LDA+U gives Co$_8$P$_8$Se$_3$Te$_5$ [P1] (remark: doubtful: it includes the strain energy of another functional's geometry) an enthalpy of mixing ΔH$_{mix}$ from the Pbca end members CoPSe and CoPTe of 19.66 meV atom⁻¹.